Calculated properties

r²SCAN run on TaNi2 (I4/mmm) finished: unscreened plasma energy of free electrons = 4.25 eV, least unscreened plasma energy over polarisations = 3.83 eV, lowest plasmon = 16.97 eV, interband onset = 0.36 eV, sunlight absorbed by an opaque piece = 49 %, daylight through a 10 nm film = 16 %